Simulation summary

At the r2SCAN meta-GGA level, substitutional lead on the scandium site in monoclinic wolframite scandium niobate (substitution level 1/4) shows a substitutional energy of 8.03 eV.
According to DFT-LDA, the (11-20) surface of TiCo2P2 (P-3m1) (5.4 Å film) has a density of states within about 0.2 eV of the Fermi energy of 1.073 states/eV per atom.
At the r2SCAN meta-GGA level, hexagonal Mn3Ge (P63/mmc) (remark: doubtful) shows a density of states within about 0.4 eV of the Fermi energy of 0.706 states/eV per atom.
According to r2SCAN meta-GGA, substitutional bismuth on the hafnium site in HfAg2RbCsSe4 (P2, no. 3) (substitution level 1/4) has a lattice parameter along the a axis of 6.357 angstrom, a lattice parameter b of 6.315 angstrom, a unit cell dimension c of 7.737 angstrom, an avg. dopant–NN distance (4 neighbors) of 2.714 angstrom and a volumetric strain based on volume per atom of 1.410 %.